1. reaction Ni(dmap)2* → Ni(CH3N(CH3)CH2C(CH3)O)(dmap)* + H* on Al/Ni-terminated NiAl(110) precovered with 21.9 Ni per nm², 1.64 nm² cell, dmap: 1-dimethylamino-2-propoxide: harmonic transition-state theory on r2SCAN+rVV10//rev-vdW-DF2 (remark: the same calculation in rev-vdW-DF2 missed its lab check on clean surfaces' barriers; may include the slab's own magnetism; may be too fast, as any rise to the separated fragments isn't counted) log10 of the forward rate constant in s⁻¹ at 200 °C 3.9, log10 of the forward rate constant in s⁻¹ at 300 °C 5.6, log10 of the forward rate constant in s⁻¹ at 400 °C 6.8, log₁₀ of the surface reaction probability per collision from the gas phase at 300 °C 0.0
2. TaCl5 adsorbed on fluorinated monoclinic ZrO2(-111), with 18.0 F per nm², coverage 0.75 per nm², intact: r2SCAN+rVV10 (remark: the surface is metastable, as it has a lower form; a bond of the surface opens) surface distortion energy 1.34 eV, adsorbate preparation energy 0.89 eV, adsorbate-surface interaction energy E_int at the adsorbed geometry -3.24 eV, nonlocal dispersion component of E_ads -0.57 eV, ΔZPE of adsorption 0.03 eV, highest harmonic wavenumber of the adsorbate 481 cm-1
3. product complex of the gas-phase silylation Cu(dmap)2 + Si2H6 → Cu(SiH3)(dmap) + SiH3OCH(CH2N(CH3)2)(CH3), doublet; dmap: 1-dimethylamino-2-propoxide: r2SCAN-D4//ωB97X-D3(BJ) (remark: not checked against measurements) enthalpy relative to the separated reactants at 298 K -58.7 kJ mol⁻¹
4. aqueous HF plus H3O⁺ etching step breaking the Si-O bond of Si(CH2Cl)(CH3)2-OSiH3 (silylated oxide or low-k film cluster model), 3 further explicit waters, etchant at 1 mol/L, its parts already together, direct path with no adduct: PBE0-D3(BJ)/SMD//B3LYP-D4 (remark: this method missed its lab check) Gibbs free energy of the reactant complex relative to the separated reactants at 25 °C 26.9 kJ mol⁻¹, ΔG(TS) vs. isolated reactants at 25 °C (Si–F formation, Si–O scission, 3 H transfers) 86.5 kJ mol⁻¹, free energy of the product complex with respect to the isolated reactants at 25 °C 19.8 kJ mol⁻¹